DFT results

r2SCAN gives the neutral O vacancy (2-fold site) in BaCaTa<sub>2</sub>O<sub>6</sub> [P4/mmm] (pure-element reservoirs, 30-atom supercell) (remark: doubtful: a label or description may not fit the structure that was computed) a defect formation enthalpy ΔH<sub>f</sub> of 5.4 eV.
r2SCAN+SOC gives a neutral Ge-on-Sc antisite in La3Sc2Ge3 [P63/mcm] (32-atom cell, from the pure elements) a defect formation enthalpy ΔH<sub>f</sub> of 0.2 eV.
PBEsol predicts that a neutral Hf vacancy in CuBiHfS4 [Imma] (28-atom cell, from the pure elements) (remark: doubtful) has a defect formation enthalpy ΔH<sub>f</sub> of 7.1 eV.
r2SCAN+SOC gives a neutral native Pt interstitial in skutterudite LaPt<sub>4</sub>Ge<sub>12</sub> (pure-element reservoirs, 34-atom supercell) (remark: doubtful: it includes the strain energy of another functional's geometry) a defect formation enthalpy ΔH<sub>f</sub> of 0.2 eV.
MACE-MPA-0 (machine-learned potential) predicts that a neutral interstitial Li atom in YSc<sub>5</sub>InN<sub>7</sub> [Cm] (pure-element reservoirs, 28-atom supercell) has a defect formation enthalpy ΔH<sub>f</sub> of 2.0 eV.
HSE06 gives the neutral Se vacancy (site 1 of 2) in Zn<sub>4</sub>SSe<sub>2</sub>Te [I-4] (pure-element reservoirs, 32-atom supercell) (remark: doubtful: it includes the strain energy of another functional's geometry) a defect formation enthalpy ΔH<sub>f</sub> of 3.9 eV.
PBEsol gives the neutral Se vacancy (site 2 of 5) in Cd<sub>3</sub>Zn<sub>3</sub>SSe<sub>5</sub> [P3m1] (pure-element reservoirs, 36-atom supercell) a defect formation enthalpy ΔH<sub>f</sub> of 3.0 eV.
MS1 predicts that a neutral Zn antisite on the La site in LaZnPS [R-3m] (pure-element reservoirs, 32-atom supercell) (remark: doubtful: it includes the strain energy of another functional's geometry) has a defect formation enthalpy ΔH<sub>f</sub> of 4.8 eV.
MACE-MPA-0+D3(BJ) (machine-learned potential) gives the neutral Br vacancy in elpasolite Cs<sub>2</sub>NaInBr<sub>6</sub> (pure-element reservoirs, 30-atom supercell) a defect formation enthalpy ΔH<sub>f</sub> of 2.4 eV.
rev-vdW-DF2 predicts that a neutral S vacancy (next to 1 Nb and 2 Sn) in NbMoSn2S8 [Pmm2] (24-atom cell, from the pure elements) (remark: doubtful: it includes the strain energy of another functional's geometry) has a defect formation enthalpy ΔH<sub>f</sub> of -0.1 eV.
r2SCAN predicts that a neutral native Sb interstitial in Zr<sub>10</sub>AlSnSb<sub>4</sub> [C2] (pure-element reservoirs, 32-atom supercell) has a defect formation enthalpy ΔH<sub>f</sub> of 3.3 eV.
LDA gives a neutral Al interstitial in InAl3N4 [Amm2] (32-atom cell, from the pure elements) (remark: doubtful: it includes the strain energy of another functional's geometry) a defect formation enthalpy ΔH<sub>f</sub> of 5.3 eV.
r2SCAN gives a neutral Se vacancy (site 1 of 6) in BaB2SiSe6 [P1] (30-atom cell, from the pure elements) a defect formation enthalpy ΔH<sub>f</sub> of 2.2 eV.
MACE-MPA-0 (machine-learned potential) predicts that a neutral vanadium antisite on the Ga site in VNiGa [P6<sub>3</sub>/mmc] (pure-element reservoirs, 36-atom supercell) has a defect formation enthalpy ΔH<sub>f</sub> of 1.0 eV.
r2SCAN gives the neutral Pd vacancy (site 3 of 5) in Y<sub>3</sub>TaPd<sub>12</sub> [P4/mmm] (pure-element reservoirs, 32-atom supercell) a defect formation enthalpy ΔH<sub>f</sub> of 1.8 eV.
r2SCAN predicts that a neutral interstitial B atom in Y<sub>8</sub>GeAs<sub>4</sub>S<sub>3</sub> [R-3m] (pure-element reservoirs, 32-atom supercell) has a defect formation enthalpy ΔH<sub>f</sub> of 2.7 eV.
SevenNet-l3i5 (machine-learned potential) predicts that a neutral As vacancy in In4AsSb3 [I-42m] (32-atom cell, from the pure elements) has a defect formation enthalpy ΔH<sub>f</sub> of 1.9 eV.
MACE-MPA-0 (machine-learned potential) gives a neutral Y vacancy in Mg3YPd4 [P4/mmm] (32-atom cell, from the pure elements) a defect formation enthalpy ΔH<sub>f</sub> of 2.7 eV.
optPBE-vdW predicts that the neutral La vacancy in La<sub>2</sub>Zn<sub>7</sub>Ga [P-4m2] (pure-element reservoirs, 30-atom supercell) (remark: doubtful: it includes the strain energy of another functional's geometry) has a defect formation enthalpy ΔH<sub>f</sub> of 3.4 eV.
HSE06 gives a neutral As antisite on the Al site (next to 4 P) in GaAl<sub>3</sub>P<sub>3</sub>As [Amm2] (pure-element reservoirs, 32-atom supercell) (remark: doubtful: it includes the strain energy of another functional's geometry) a defect formation enthalpy ΔH<sub>f</sub> of 3.2 eV.
MACE-MPA-0+D3(BJ) (machine-learned potential) predicts that the neutral As vacancy (3-fold site) in Ba<sub>2</sub>SrIn<sub>2</sub>As<sub>4</sub> [P-1] (pure-element reservoirs, 36-atom supercell) has a defect formation enthalpy ΔH<sub>f</sub> of 1.7 eV.
HSE06 predicts that the neutral Ag vacancy in YAgS<sub>2</sub> [Pnma] (pure-element reservoirs, 32-atom supercell) (remark: doubtful: it includes the strain energy of another functional's geometry) has a defect formation enthalpy ΔH<sub>f</sub> of 1.6 eV.
PET-OMAD-S (machine-learned potential) predicts that a neutral Si vacancy in Sc6PdSi2 [P31m] (27-atom cell, from the pure elements) has a defect formation enthalpy ΔH<sub>f</sub> of 2.9 eV.
LDA gives the neutral Sc vacancy (3-fold site) in Sc<sub>4</sub>P<sub>3</sub>Te [P6<sub>3</sub>/mmc] (pure-element reservoirs, 48-atom supercell) (remark: doubtful: it includes the strain energy of another functional's geometry) a defect formation enthalpy ΔH<sub>f</sub> of 4.3 eV.